DFT results

| Formula | Symmetry | System | Functional | Remark | Result |
|---|---|---|---|---|---|
| H interstitial in amorphous In-Ga-Zn-O (In:Ga:Zn = 2:3:1) | - | structure 4, 174 atoms per cell, E_F = E_C, μ = ½E(H2) | HISS | a learned potential made the glass; the activation energy is too high, to judge by measurements | ΔE_f(min) + ΔE_m(long-range) for charge state +1 0.71 eV |
| pair of neutral Zn and Lu atoms in vacuum | - | lowest-energy state found, ratio of the interatomic potential to the unscreened nuclear repulsion | scalar-relativistic r²SCAN | not checked against measurements | interatomic screening function at 0.35 Å separation 0.0863; interatomic screening function at 0.4 Å separation 0.0663; interatomic screening function at 0.45 Å separation 0.0519; interatomic screening function at 0.5 Å separation 0.0413; interatomic screening function at 0.6 Å separation 0.0266; interatomic screening function at 0.7 Å separation 0.0169 |
| CO2 adsorbed on Al/Co-terminated CoAl(110) | - | - | detailed balance with unit sticking on rev-vdW-DF2 | this method missed its lab check on binding energies | common logarithm of the desorption rate coefficient k_des in s⁻¹ at 200 °C 7.0; common logarithm of the desorption rate coefficient k_des in s⁻¹ at 300 °C 8.7; common logarithm of the desorption rate coefficient k_des in s⁻¹ at 400 °C 9.8 |
| gaseous Al(iPr)2 | - | name: diisopropylaluminium | ωB97M-V//ωB97X-D3(BJ) | not checked against measurements | vertical ionization energy 6.55 eV; vertical electron affinity 0.77 eV; adiabatic electron affinity 1.12 eV; vertical detachment energy (VDE) of the anion 1.35 eV |
| β-Ga2O3 | C2/m | F on O's site next to a vacancy of Ga, charge -1, spin 1/2, on the Ga site with 4 O at a mean 1.84 Å and the O site with 3 Ga at a mean 1.91 Å, about Cs symmetry, nucleus: Ga with 6 O at 1.91 to 2.09 Å, 1.97 Å from the atom with the most spin, mean of 2 alike | DD-PBE0 on HSE06 geometries | the isotropic part lacks core polarization | Fermi contact term for ⁶⁹Ga -85.1 MHz; anisotropic part (A∥ − a_iso)/2 of the ⁶⁹Ga hyperfine interaction -0.73 MHz |
| interstitial F in amorphous Ga-Zn oxide (Ga:Zn = 5:1) | - | at a site where it rests at charge -1 as a fluoride ion, with F bonded to Ga at 1.94 Å, Ga at 2.02 Å, Fermi level at the conduction band minimum, against ½F2 | r²SCAN | a learned potential made the glass; not checked against measurements; one site in one model | defect formation energy E^f[X^q] for q = -1 -3.68 eV |
| Hf0.5Zr0.5O2:Gd,Ge (antipolar Pbca, Gd = 12.5% of cations, Ge = 6.25% of cations, compensating V_O = 3.12% of O sites) | - | σ = 0, single SQS configuration, Hf13Zr13Gd4Ge2O62 | r²SCAN+rVV10 | - | effective coordination number (ECN) of Gd 6.8; average bond length of Gd 2.311 Å; effective coordination number (ECN) of Hf 6.6; average bond length of Hf 2.128 Å; effective coordination number (ECN) of Zr 6.3; average bond length of Zr 2.133 Å |
| N-doped Σ3 (112)[1-10] symmetric tilt grain boundary of fcc Cu | - | Γ = 1/0.63 atoms/nm² | r²SCAN | not checked against measurements | free surface segregation energy E_seg (bulk Cu interstitial reference, most stable site on either fracture surface, exothermic negative) -1.20 eV |